With r2SCAN+rVV10, we obtain for CsHgBrCl2 in P4/mbm (no spin) a density ρ of 5.05 g/cm³ and an E_coh of 2.51 eV per atom.
Calculations on calcium lanthanum antimonide (CaLa3Sb4) in Pm-3m, cubic with DFT-r2SCAN yield a density ρ of 5.63 g/cm³, an energy above the convex hull of competing phases of 74 meV per atom, an E_coh of 4.36 eV per atom and a total DOS at the Fermi energy of 0.61 per eV per atom.
Calculations on the La-Mg-Cu compound LaMg4Cu in P-62m, hexagonal with DFT-r2SCAN yield a density ρ of 3.56 g/cm³, an energy above the convex hull of competing phases of 11 meV per atom, an E_coh of 2.57 eV per atom and a total DOS at the Fermi energy of 0.63 per eV per atom.
With DFT-r2SCAN, we obtain for the Lu-Mg-Ru compound Lu3MgRu2 in P4/mmm, tetragonal a density ρ of 9.91 g/cm³, an energy above the convex hull of competing phases of -11 meV per atom, an E_coh of 4.96 eV per atom and a total DOS at the Fermi energy of 0.61 per eV per atom.
With DFT-r2SCAN, we obtain for yttrium palladium silicide (YPd3Si2) in Imma, orthorhombic a density ρ of 7.76 g/cm³, an energy above the convex hull of competing phases of 96 meV per atom, an E_coh of 5.12 eV per atom and a total DOS at the Fermi energy of 0.49 per eV per atom.
Calculations on the Sr-Mg-Cd compound Sr2MgCd2 in C2/m, monoclinic with DFT-r2SCAN yield a density ρ of 4.20 g/cm³, an energy above the convex hull of competing phases of 177 meV per atom, an E_coh of 1.60 eV per atom and a total DOS at the Fermi energy of 0.65 per eV per atom.
Calculations on NaLi2(CN2)(N3) in P-1, triclinic with r2SCAN+rVV10 yield a density ρ of 1.85 g/cm³ and an E_coh of 4.48 eV per atom.
With DFT-r2SCAN, we obtain for tantalum nickel silicide (TaNiSi) in P-62m, hexagonal a density ρ of 11.12 g/cm³, an E_coh of 6.37 eV per atom and a total DOS at the Fermi energy of 0.72 per eV per atom.
With r2SCAN+rVV10, we obtain for lanthanum copper iodide (La2Cu2I) in P63/mmc, hexagonal a density ρ of 6.51 g/cm³, an energy above the convex hull of competing phases of -51 meV per atom, an E_coh of 4.31 eV per atom and a total DOS at the Fermi energy of 0.66 per eV per atom.
Calculations on Al2TeS4 in I4/m, tetragonal with r2SCAN+rVV10 yield a density ρ of 3.20 g/cm³, an energy above the convex hull of competing phases of 28 meV per atom and an E_coh of 4.06 eV per atom.
Calculations on barium aluminum germanide (BaAlGe) in P-6m2, hexagonal with r2SCAN+rVV10 yield a density ρ of 4.67 g/cm³, an energy above the convex hull of competing phases of -18 meV per atom, an E_coh of 3.93 eV per atom and a total DOS at the Fermi energy of 0.46 per eV per atom.
Calculations on Mg2IrH2 in Cmmm with DFT-r2SCAN yield a density ρ of 6.42 g/cm³, an energy above the convex hull of competing phases of -17 meV per atom, an E_coh of 3.48 eV per atom and a total DOS at the Fermi energy of 0.12 per eV per atom.